When IrRu (P4/mmm, tetragonal) (3 + 3 superlattice) is calculated with PBE+SOC, the density of states within about 0.4 eV of the Fermi level is 1.010 states/eV per atom.